DFT results

formula; space group; method; result
monoclinic CsBiP₂S₆; P2₁; r2SCAN+rVV10; calculated band gap 2.66 eV
orthorhombic RbKO₂; Pmmn; DFT-r2SCAN; volume 20.5 Å³/atom
tetragonal Na₂Li₅O₂Cl₃; I4/mmm; DFT-r2SCAN; "density 2.17 g/cm³; energy above competing phases 70 meV/atom; cohesive energy 3.59 eV/atom"
tetragonal Si₅H₈Cl₄; I4̄; r2SCAN+D4; lattice energy 100.1 kJ/mol